rev-vdW-DF2 run on AlCdCl4 [No. 2], free-standing 2D crystal, 1-layer slab finished: ionization energy = 6.69 eV
DFT (PBEsol) run on C54 Al2Ru, Sr-for-Ru substitution, 1 out of 8 finished: computed energy gap between occupied and unoccupied states = 0.000 eV
hybrid DFT (HSE06) run on GaRhLa(10-10) [No. 189], 6.1 Å thick film finished: computed Eg = 0.00 eV
optB86b-vdW run on ZrHf3Sc4N8 [No. 166] finished: density of states N(E) averaged over approximately EF ± 0.4 eV = 0.232 states/eV per atom
DFT (r2SCAN) run on InNa5O4 [No. 59] finished: formation energy from the elements = -1.56 eV/atom
optB86b-vdW run on orthorhombic PtSi finished: density of states N(E) averaged over approximately EF ± 0.4 eV = 0.249 states/eV per atom
DFT (r2SCAN) run on Ti2Se3 [P21/m], (010) surface, 5.3 Å film finished: average nearest-neighbour interatomic distance = 2.440 Å, slab thickness between the outermost nuclei = 4.295 Å, shortest interatomic contact = 2.352 Å
DFT (PBEsol) run on Ni4Ti4Ge3Si [No. 6], Au-for-Ni substitution (site 1 of 4), 1 out of 8 finished: density of states N(E) averaged over approximately EF ± 0.4 eV = 0.571 states/eV per atom
DFT (PBEsol) run on Ni5PdCo2 [No. 55], neutral Pd vacancy, 32-atom simulation cell finished: average outward relaxation of the first-neighbor shell around the defect = -0.071 Å, maximum host-atom displacement Δr_max = 0.098 Å
WC run on Hf2ZrNi2Si3 [C2/m] (remark: doubtful: it includes the strain energy of another functional's geometry) finished: formation energy from the elements = -0.95 eV/atom
SOGGA run on Sr2AsBr [No. 141] finished: mean atomic volume = 31.1 Å3/atom
hybrid DFT (HSE06) run on Al2GaNi4Y(11-20) [No. 166], 8.0 Å thick film (remark: doubtful: it includes the strain energy of another functional's geometry) finished: γ_surf = 1.65 J/m^2